Computed values

Mg3Zr2Ga3 (Pmmm), silver on the magnesium site (AgMg) (site 1 of 3), 1 out of 12 | r²SCAN-L (remark: doubtful: it includes the strain energy of another functional's geometry) | substitution energy 0.0 eV
AlGa3Bi4S8 (P-1) | MACE-MPA-0 (machine-learned potential) | volume 23 Å³ per atom
IrInO4 (P2/c), neutral In vacancy, 24-atom cell, from the pure elements | MACE-MPA-0 (machine-learned potential) | formation energy 4.7 eV
TaNbMoAl9 (Fmm2), lead on the aluminum site (PbAl) (next to 8 Al, 2 Mo and 2 Nb), 1 out of 27 | HSE | density of states within about 0.4 eV of the Fermi level 0.232 states/eV per atom
Sn3Si4C3 (P1), P substituting for C (site 3 of 3), 1 in 9 | HSE (remark: doubtful: it includes the strain energy of another functional's geometry) | substitution energy -1.0 eV
Co2GaAl (Fm-3m), (110) surface, 10.0 Å film | HSE (remark: doubtful: the cells may be in different spin or electronic states, so their differences needn't come from the stated change) | work function 4.8 eV
TiTa2W8, (001) film, about 14 Å thick (on the ordered crystal's own axes), with Mo for the outermost W | HSEsol | density of states within about 0.2 eV of the Fermi level 0.545 states/eV per atom
Mg3ZnGe2Si2O12 (P1) | revTPSS (remark: doubtful: it includes the strain energy of another functional's geometry) | formation energy -2.4 eV per atom
NbW3S2Se6 (Imm2), aluminum on the tungsten site (AlW) (next to 6 Se), 1 out of 6 | HSE06+D3(BJ) | density of states within about 0.4 eV of the Fermi level 0.385 states/eV per atom
(001)-oriented Pb4S3Se surface (P21/m), t_film = 11.9 Å | r²SCAN | surface energy 0.2 J/m²
HfCo4As2 (P42/mnm) | r²SCAN (remark: doubtful) | volume 13 Å³ per atom
(11-20)-oriented KBaSb surface (P63/mmc), t_film = 8.9 Å | AM05 | surface energy 0.5 J/m²
Y3NiGa3Si2 (P31m), neutral silicon antisite on the gallium site (SiGa), supercell of 27 atoms | SOGGA11 | density of states within about 0.4 eV of the Fermi level 0.445 states/eV per atom
Co3Ag2Cu3 (Cm) | HSE (remark: doubtful: the cells may be in different spin or electronic states, so their differences needn't come from the stated change) | density of states within about 0.4 eV of the Fermi level 0.289 states/eV per atom | spin polarisation near the Fermi level -25.52 % | largest spin moment on one atom 2.338 μB
PdPS (Pbcn), freestanding sheet, 2 monolayers | r²SCAN+D3(BJ) | cleavage energy 0.6 J/m²
AgIn4AlSe8 (P-42m), neutral missing selenium atom (VSe) (next to 1 Al and 2 In), 28-atom cell, chemical potentials of the pure elements | GGA-PBEsol | formation energy 1.9 eV
In8Bi4SeS3 (C222) | HSE | volume 27 Å³ per atom
Ta2Nb5N7 (P-6m2), C substituting for N (site 3 of 4), 4.76% C | r²SCAN | lattice constant a 2.953 Å | lattice constant c 20.14 Å | mean distance from the doped site to its 6 nearest neighbours 2.227 Å | change in volume per atom 0.245 %
BeZnS2 (Pmn21) | PET-OMat-S (machine-learned potential) | lowest optical phonon at the zone centre (negative if imaginary) 86.10 cm⁻¹
LiHFeAsO5 (P-1), phosphorus on the oxygen site (PO) (site 4 of 5), 1 out of 20 | GGA-PBEsol (remark: not the ground state; doubtful: the cell isn't fully relaxed) | net spin moment of the cell 17 μB | largest spin moment on one atom 3.918 μB
(010)-oriented Y6AuSe5 surface (C2/m), t_film = 6.1 Å | SOGGA | density of states within about 0.2 eV of the Fermi level 0.691 states/eV per atom
triclinic CaGe2O5, zinc on the germanium site (ZnGe) (site 3 of 3), 1 out of 8 | r²SCAN | net spin moment of the cell 2 μB | largest spin moment on one atom 0.451 μB
SnPbHgO2Cl2 (Cm) | r²SCAN | volume 22 Å³ per atom
Ag4SnBi (F-43m), silicon on the bismuth site (SiBi), 1 out of 4 | HSE (remark: doubtful) | substitution energy 1.1 eV